DFT results

dimorphite (tetraarsenic trisulfide) [Pnma], P = 1 GPa
functional: PBE0
calculated band gap Eg: 3.32 eV

HgPbSi2P4 [I-4]
functional: DFT-r2SCAN
calculated band gap Eg: 0.00 eV

AlBa2O3Br [P4/nmm]
functional: DD-RSH-CAM
calculated band gap Eg: 5.92 eV

SnZnCu2Se2Te2 [C2], uniaxially strained by +0.75% along [001]
functional: DFT (LDA)
calculated band gap Eg: 0.00 eV

intermetallic Ti4AgAl5 [P4/mmm]
functional: LDA+SOC
calculated band gap Eg: 0.00 eV

intermetallic Nb2TaW6 [C2/m]
functional: MS2
calculated band gap Eg: 0.00 eV

indium ruthenium aluminum oxide In2RuAlO6 [R-3], lattice parameters set to Bi2RuAlO6 values
functional: DFT-PBEsol
calculated band gap Eg: 0.00 eV

PtI2Br [C2/c]
functional: r²SCAN0
calculated band gap Eg: 1.83 eV